Simulation summary

Task: estimate the DFT (PBEsol) result for Mg3V2O8 (R-3m, rhombohedral).
Answer: atomic volume 11.1 Å^3/atom